According to LAK on r2SCAN geometries, an O atom (bonded to 2 In and 2 Zn; 2.27 Å from the defect) at interstitial H (charge +1; as a hydroxyl; nearest metals Zn at 2.3 Å, Zn at 2.5 Å, In at 2.5 Å, In at 2.7 Å and In at 2.9 Å) in amorphous In-Ga-Zn oxide (In:Ga:Zn = 5:1:6) (remark: such values missed their lab check; a learned potential made the glass) has a C_Q(¹⁷O) of -2.32 MHz.
At the LAK ΔSCF on r2SCAN geometries level, an O atom (bonded to 1 Si at 1.66 Å and 2 Hf at 2.23 to 2.27 Å; bonded to the added Si; 2.0 Å into the amorphous HfO2 from the electrode's outer plane) at Si on Ti's site (0.9 Å outside the electrode's outer plane) in a stack of TiN(001)/a-HfO2/TiN(001) MIM structure with 5.2 added oxygen atoms per nm² (remark: atoms' shifts narrowly missed their lab check; one small model of the interface; the stack has a lower, rebuilt form; includes a wider rearrangement of the stack; atoms move off their sites) shows a XPS binding-energy shift of O 1s from the same atom's defect-free value of 1.25 eV.
According to r2SCAN, an In atom (neighbours O at 2.04, 2.11, 2.15, 2.16 and 2.21 Å; nearest metal In at 3.13 Å; 2.56 Å from the defect) at an O vacancy (charge +1; the missing O was bonded to 2 In and 1 Ga; nearest metals Ga at 2.0 Å, In at 2.3 Å, In at 2.6 Å, Zn at 2.8 Å and In at 3.1 Å) in amorphous InGaZnO4 (cooled at 270 K/ps) (remark: a learned potential made the glass; this form is never the stable one in HSE06) has a Ns↑ − Ns↓ in the atom's PAW sphere of 0.004 electrons, a p-electron spin moment of the atom within its PAW sphere of 0.003 electrons and a nd↑ − nd↓ in the atom's PAW sphere of 0.002 electrons.
According to transition-state theory on ωB97M-V//r2SCAN+rVV10, the reaction O-H* + Hf(OiPr)4 → O-Hf(OiPr)3* + iPrOH (Hf(OiPr)4 = tetraisopropoxohafnium) on β-Si3N4(0001) with 6.0 OH and 6.0 NH per nm² (1.50 nm² cell, gas at 10 Pa) (remark: not checked against measurements; the slab has a lower form) has an EA (Arrhenius) for volatile product desorption at 250 °C of 0.88 eV and a log10 of the rate coefficient for desorption of the gaseous product in s⁻¹ at 250 °C of 10.1.
At the DD-PBE0 on HSE06 geometries level, Al on Si's site next to B on Si's site in diamond cubic Si [Fd-3m] (charge -1, spin 1/2, about C3v symmetry, nucleus: Si with 4 Si at 2.36 to 2.40 Å, 3.61 Å from the atom with the most spin, mean of 3 alike) (remark: probably depends on the cell's size; the isotropic part lacks core polarization) shows a ²⁹Si a_iso of -16.9 MHz and a ²⁹Si anisotropic hyperfine parameter b (with A∥ = a + 2b) of -5.77 MHz.
At the HISS level, a Fe_{Al} center in alpha-Al2O3 (spin-polarized, total moment 5 μB at charge state 0 and 4 μB at charge state -1) (remark: such values missed their lab check) shows an emission bandwidth at 0 K for electron capture by a center of charge 0 of 0.76 eV and a photoluminescence linewidth at 0 K for recombination of a valence-band hole with the defect in charge state -1 of 0.75 eV.
At the transition-state theory with Eckart tunneling on PW6B95-D3(BJ)//ωB97X-D3(BJ) level, the gas-phase reaction Hf(N(CH3)2)4 + cyclo[NHSiH2NHSiH2] → Hf(NHSiH2NHSiH2N(CH3)2)(N(CH3)2)3 (second reactant: a molecular model of a silazane ring of two Si; surface modeled: silicon nitride) (remark: not checked against measurements; a structure keeps a stray imaginary mode; overstated, as the saddle lies below the reactants) shows a log10 of the high-pressure-limit rate constant (cm³ molecule⁻¹ s⁻¹) at 100 °C of -9.6, a log10 of the high-pressure-limit rate constant (cm³ molecule⁻¹ s⁻¹) at 200 °C of -9.7, a log10 of the high-pressure-limit rate constant (cm³ molecule⁻¹ s⁻¹) at 300 °C of -10.4 and a log10 of the high-pressure-limit rate constant (cm³ molecule⁻¹ s⁻¹) at 400 °C of -11.3.
At the HSE06 on r2SCAN+rVV10 geometries level, wurtzite Al0.67Sc0.33N alloyed with B at 16.7% of the cation sites ((0001) film, equibiaxial strain +3%, one SQS realization, cell contents Al24Sc16B8N48) (remark: this method missed its lab check) shows a calculated electronic band gap (counting any defect levels) of 3.14 eV.
At the harmonic transition-state theory on rev-vdW-DF2 level, the reaction Mo(N(CH3)2)2* → Mo(N(CH3)2)* + N(CH3)2* on Si-terminated tetragonal MoSi2(112) (remark: this method missed its lab check on barriers; no saddle was found on the path) shows a log10 of the forward rate constant in s⁻¹ at 200 °C of 3.8, a log10 of the forward rate constant in s⁻¹ at 300 °C of 5.6, a log10 of the forward rate constant in s⁻¹ at 400 °C of 6.8 and a log10(k_rev/s⁻¹) at 300 °C, per site at unit coverages of 6.6.
At the DD-RSH-CAM level, interstitial Ag in wurtzite ZnO [P63mc] shows a nearest-neighbour distance dNN of Ag (neighbour: O), charge +2 of 2.10 Å and a nearest-neighbour distance dNN of Ag (neighbour: O), charge +1 of 2.13 Å.
At the r2SCAN+rVV10//rev-vdW-DF2 level, the reaction MoI* → Mo* + I* on Mo/N-terminated β-Mo2N(001) (remark: the same calculation in rev-vdW-DF2 missed its lab check) shows a reaction barrier measured from the adsorbed reactant of 0.17 eV.
According to PBEsol on r2SCAN geometries, indium diffusing by the vacancy mechanism in Al3Sc [Pm-3m] (occupying the Al lattice site, associated with a missing Al atom) (remark: not checked against measurements; activation energies built on it missed their lab check) has a barrier to long-range 3D migration of 1.05 eV and an E_saddle,max (solute hops) − E_min (solute–vacancy pair) of 0.85 eV.